DFT results

MoAs2 (Cmc21), -1% biaxial strain in the (001) plane / PET-OMat-S (machine-learned potential) / ΔE vs. the undeformed cell 2.843 meV per atom / mean in-plane normal stress in the tension-positive convention -2.733 GPa
chalcopyrite zinc germanium diarsenide (#122), [100] axis strained uniaxially by +1.6% / DFT-r2SCAN / ΔE vs. the undeformed cell 1.461 meV per atom / uniaxial tensile stress (negative in compression) 1.314 GPa
Mo4Nb2W (#42), [010] axis strained uniaxially by +3.6% / PET-OMAD-S (machine-learned potential) / ΔE vs. the undeformed cell 11.88 meV per atom / uniaxial tensile stress (negative in compression) 6.799 GPa
rhombohedral graphite (carbon) (#166), [11-20] axis strained uniaxially by +0.5% / rev-vdW-DF2 / ΔE vs. the undeformed cell 0.663 meV per atom / uniaxial tensile stress (negative in compression) 5.036 GPa
LiO6Ti2Y (#146), [11-20] axis strained uniaxially by +0.5% / DFT-r2SCAN / ΔE vs. the undeformed cell 0.146 meV per atom / uniaxial tensile stress (negative in compression) 0.954 GPa
SrCuMnGe2 (I-4m2), +3% uniaxial strain along [001] / DFT (LDA) / ΔE vs. the undeformed cell 3.474 meV per atom / uniaxial tensile stress (negative in compression) 1.893 GPa
ZrMo2O8 (P-3m1), +2% uniaxial strain along [1-100], other dimensions held / rev-vdW-DF2 / ΔE vs. the undeformed cell 1.875 meV per atom / uniaxial tensile stress (negative in compression) 2.256 GPa
AgCuGeS3 (#8), ε_biax = -2.25% in the (001) plane, all other strains zero / SevenNet-l3i5 (machine-learned potential) / ΔE vs. the undeformed cell 9.170 meV per atom / mean in-plane normal stress in the tension-positive convention -3.317 GPa
ordered LaTa0.5Nb0.5O4 (#5), ε_biax = +0.8% in the (100) plane / SevenNet-l3i5 (machine-learned potential) / ΔE vs. the undeformed cell 0.736 meV per atom / mean in-plane normal stress in the tension-positive convention 0.983 GPa
CdPb6Se8Sn (#10), [100] axis strained uniaxially by -0.5% / DFT-r2SCAN / ΔE vs. the undeformed cell 0.140 meV per atom / uniaxial tensile stress (negative in compression) -0.277 GPa
Ge2Hf3Ni3Si (#189), ε_biax = +3.6% in the (10-10) plane, all other strains zero / DFT-r2SCAN (remark: doubtful) / ΔE vs. the undeformed cell 43.47 meV per atom
ordered CdS0.5Se0.25Te0.25 (#156), -3% [0001] uniaxial strain, lateral dimensions fixed / DFT-PBEsol / ΔE vs. the undeformed cell 6.966 meV per atom / uniaxial tensile stress (negative in compression) -2.525 GPa